SnS2, sheet, 180°-twisted bilayer, S-on-Sn stacking by HSE06 => ionization energy 7.33 eV
WSe2, sheet, bilayer, 180° twist, Se on top of Se by PBE => ionization energy 4.99 eV